{"formula": "GaNi4Pu2Si3", "sg": "P-4m2", "xc": "r²SCAN", "DOS at the Fermi level [per eV per atom]": 0.91}
{"formula": "Cu3NiZn2", "sg": "C2/m", "xc": "r²SCAN", "3d-projected local density of states at the Fermi level per eV per nickel atom": 0.48, "3d-projected local density of states at the Fermi level per eV per copper atom": 0.074, "3d-projected local density of states at the Fermi level per eV per zinc atom": 0.007}